Simulation summary

compound; symmetry; case; theory; remark; result
Cu₂SiO₄; No. 122; +1.6% biaxial strain in the (001) plane; PET-OMat-S (machine-learned potential); -; lowest q = 0 optical phonon frequency ν_opt (minus sign if imaginary) 65.41 cm⁻¹
Zn₂Ge₂P₃Sb; No. 5; -1.2% uniaxial strain along [010]; PET-MAD-S 1.6 (machine-learned potential); -; lowest q = 0 optical phonon frequency ν_opt (minus sign if imaginary) 82.27 cm⁻¹
ScAgSe₂; No. 113; -; r²SCAN; -; "lowest q = 0 optical phonon frequency ν_opt (minus sign if imaginary) 39.33 cm⁻¹; average lattice thermal conductivity at room temperature 1.441 W m⁻¹ K⁻¹; 300 K lattice thermal conductivity (LTC) transverse to the c axis 1.329 W m⁻¹ K⁻¹; c-axis phonon thermal conductivity κph at room temperature 1.663 W m⁻¹ K⁻¹; lattice thermal conductivity (κxx + κyy + κzz)/3 at room temperature with one isotope per element 1.445 W m⁻¹ K⁻¹"
GaBrI2; C2/m; -; LDA; -; lowest q = 0 optical phonon frequency ν_opt (minus sign if imaginary) 28.06 cm⁻¹
Hf₃Cu₂Zn; No. 123; -; PET-OMat-S (machine-learned potential); -; lowest q = 0 optical phonon frequency ν_opt (minus sign if imaginary) 64.79 cm⁻¹
Ca3AgMg2; P4/mmm; -; MACE-MPA-0 (machine-learned potential); -; lowest q = 0 optical phonon frequency ν_opt (minus sign if imaginary) 58.87 cm⁻¹
In₂GaP₃; No. 156; -; PBEsol; -; lowest q = 0 optical phonon frequency ν_opt (minus sign if imaginary) 36.72 cm⁻¹
half-Heusler TiCoAs; F-43m; -; r²SCAN; -; "lowest q = 0 optical phonon frequency ν_opt (minus sign if imaginary) 255.0 cm⁻¹; average lattice thermal conductivity at room temperature 34.30 W m⁻¹ K⁻¹; lattice thermal conductivity (κxx + κyy + κzz)/3 at room temperature with one isotope per element 35.23 W m⁻¹ K⁻¹"
Hf₂PtSe₃STe₂; No. 8; +3% biaxial strain in the (001) plane; rVV10; -; lowest q = 0 optical phonon frequency ν_opt (minus sign if imaginary) 41.11 cm⁻¹
SiSe₂; No. 72; -; rVV10; doubtful: it relaxed to a cell whose proportions differ from the given one's by over 8%; lowest q = 0 optical phonon frequency ν_opt (minus sign if imaginary) 53.87 cm⁻¹
BaSr₃Ni₄Si₄; No. 107; +2.25% biaxial strain in the (100) plane; r²SCAN; -; lowest q = 0 optical phonon frequency ν_opt (minus sign if imaginary) 61.47 cm⁻¹
Ir₃Au; No. 166; +1% biaxial strain in the (0001) plane; r²SCAN; -; lowest q = 0 optical phonon frequency ν_opt (minus sign if imaginary) 60.39 cm⁻¹
TaVTi₄Ga₂; No. 139; -; SevenNet-l3i5 (machine-learned potential); doubtful: it relaxed to a cell whose proportions differ from the given one's by over 8%; lowest q = 0 optical phonon frequency ν_opt (minus sign if imaginary) -39.16 cm⁻¹
Ti₃O; No. 167; -; HSE06; -; lowest q = 0 optical phonon frequency ν_opt (minus sign if imaginary) 166.7 cm⁻¹
InGa5Sb6; P3m1; -; r²SCAN; -; "lowest q = 0 optical phonon frequency ν_opt (minus sign if imaginary) 27.62 cm⁻¹; average lattice thermal conductivity at room temperature 14.72 W m⁻¹ K⁻¹; 300 K lattice thermal conductivity (LTC) transverse to the c axis 16.83 W m⁻¹ K⁻¹; lattice thermal conductivity (κxx + κyy + κzz)/3 at room temperature with one isotope per element 14.95 W m⁻¹ K⁻¹"
Sc₂Ti₄C₃; No. 12; -; HSE06; -; lowest q = 0 optical phonon frequency ν_opt (minus sign if imaginary) 177.4 cm⁻¹